First-principles data

YGaTe3 (space group Ama2) by r2SCAN+rVV10 -> Δa/a_0 in percent at a ΔV/V_0 of 1% 0.09, per cent change in b-axis length for a unit-cell volume change of 1 per cent 0.69, percent change in lattice parameter c per 1% change in volume 0.21
ZrNi₂P₂ (space group I4/mmm, tetragonal) by DFT-r2SCAN -> Δa/a_0 in percent at a ΔV/V_0 of 1% 0.34, percent change in lattice parameter c per 1% change in volume 0.31
YNi3AuB (space group P6/mmm) by DFT-r2SCAN -> Δa/a_0 in percent at a ΔV/V_0 of 1% 0.34, percent change in lattice parameter c per 1% change in volume 0.32
Co₂(SeO₃)F₂ (space group Pnma, orthorhombic) by r2SCAN+U -> Δa/a_0 in percent at a ΔV/V_0 of 1% 0.31, per cent change in b-axis length for a unit-cell volume change of 1 per cent 0.23, percent change in lattice parameter c per 1% change in volume 0.47
ReGaSi (space group P4/nmm, tetragonal) by DFT-r2SCAN -> Δa/a_0 in percent at a ΔV/V_0 of 1% 0.33, percent change in lattice parameter c per 1% change in volume 0.34
α-CsReO₄ (space group I4₁/amd, tetragonal) by DFT-r2SCAN -> Δa/a_0 in percent at a ΔV/V_0 of 1% 0.41, percent change in lattice parameter c per 1% change in volume 0.18
Ti6Ga2N (space group P4/mmm) by DFT-r2SCAN -> Δa/a_0 in percent at a ΔV/V_0 of 1% 0.29, percent change in lattice parameter c per 1% change in volume 0.42
CuCdAlTe3 (space group Cm) by r2SCAN+rVV10 -> Δa/a_0 in percent at a ΔV/V_0 of 1% 0.33, per cent change in b-axis length for a unit-cell volume change of 1 per cent 0.35, percent change in lattice parameter c per 1% change in volume 0.32
BaMnP₂O₇ (space group P-1, triclinic) by r2SCAN+U -> Δa/a_0 in percent at a ΔV/V_0 of 1% 0.06, per cent change in b-axis length for a unit-cell volume change of 1 per cent 0.75, percent change in lattice parameter c per 1% change in volume 0.25
Na₃ErV₂O₈ (space group P2₁/c, monoclinic) by DFT-r2SCAN -> Δa/a_0 in percent at a ΔV/V_0 of 1% 0.43, per cent change in b-axis length for a unit-cell volume change of 1 per cent 0.13, percent change in lattice parameter c per 1% change in volume 0.33
Sn₇GeO₁₆ (space group Immm, orthorhombic) by DFT-r2SCAN -> Δa/a_0 in percent at a ΔV/V_0 of 1% 0.41, per cent change in b-axis length for a unit-cell volume change of 1 per cent 0.42, percent change in lattice parameter c per 1% change in volume 0.17
D022 TaAl₃ by DFT-r2SCAN -> Δa/a_0 in percent at a ΔV/V_0 of 1% 0.33, percent change in lattice parameter c per 1% change in volume 0.34
perovskite BaZrS₃ (space group Pnma, orthorhombic) by r2SCAN+rVV10 -> Δa/a_0 in percent at a ΔV/V_0 of 1% 0.36, per cent change in b-axis length for a unit-cell volume change of 1 per cent 0.29, percent change in lattice parameter c per 1% change in volume 0.35
WC-type RuB by DFT-r2SCAN -> Δa/a_0 in percent at a ΔV/V_0 of 1% 0.37, percent change in lattice parameter c per 1% change in volume 0.26
Sr₂ZnGe₂OS₆ (space group P-42₁m, tetragonal) by DFT-r2SCAN -> Δa/a_0 in percent at a ΔV/V_0 of 1% 0.31, percent change in lattice parameter c per 1% change in volume 0.38
BiGeSbO₆ (space group P312, trigonal) by DFT-r2SCAN -> Δa/a_0 in percent at a ΔV/V_0 of 1% 0.22, percent change in lattice parameter c per 1% change in volume 0.56